DFT results

At the DFT (r2SCAN) level, Cu solute at the Σ5(001) twist GB in bcc Mo (dopant on Mo site, 2.01 dopant atoms/nm²) shows a shortest Cu-Mo distance of 2.53 Å, a Bader charge of the Cu solute of -0.57 e and an expansion normal to the boundary, relative to the clean one of -0.06 Å.